DFT-LDA predicts that monoclinic CH7N3O3 in P2_1/c, #14 has a volume of 8 Å³ per atom.
HSE06 hybrid DFT gives rhombohedral Ga6InN4As3 in R3m, #160 a volume of 17 Å³ per atom.